Computed values

Crystal & System & Theory & Remark & Ga 2p3/2 binding energy (referenced to the vacuum level of the adsorbate-free surface, calibrated to one measured line) [eV] \\
\hline
pristine β-Ga2O3(010) & surface Ga atom (bonded to 5 O; 1.8 Å below the adsorbate-free surface's top heavy atom) beside reacted SiH2Cl2 (split into SiH2 (on O) and 2 × Cl (on Ga)), adsorbate coverage of 0.73 per nm² & r²SCAN ΔSCF on r²SCAN+rVV10 geometries & its lab check passed, but had no case like this; the surface is metastable, as it has a lower form; its calibration, in a metal, may not carry over; other products may be lower & 1123.82 \\
α-quartz SiO2(10-10) with 7.6 vicinal OH/nm² & Ga atom (bonded to 3 C, and to O of the surface) of intact adsorbed GaMe3, adsorbate coverage of 0.76 per nm² & r²SCAN ΔSCF on r²SCAN+rVV10 geometries & its lab check passed, but had no case like this; its calibration, in a metal, may not carry over & 1122.03 \\
bare GaAs (110) substrate & surface Ga atom (bonded to 3 As, and to Cl of the adsorbate; 0.4 Å below the adsorbate-free surface's top heavy atom; one of 2 alike) beside intact adsorbed TiCl4, adsorbate coverage of 0.74 per nm² & r²SCAN ΔSCF on r²SCAN+rVV10 geometries & its lab check passed, but had no case like this; its calibration, in a metal, may not carry over & 1122.16 \\
bare In0.5Ga0.5As (110) substrate & surface Ga atom (bonded to 3 As, and to O of the adsorbate; 0.6 Å below the adsorbate-free surface's top heavy atom) beside intact adsorbed MeOH, adsorbate coverage of 0.69 per nm² & r²SCAN ΔSCF on r²SCAN+rVV10 geometries & its lab check passed, but had no case like this; the alloy is an ordered stand-in; its calibration, in a metal, may not carry over & 1121.93 \\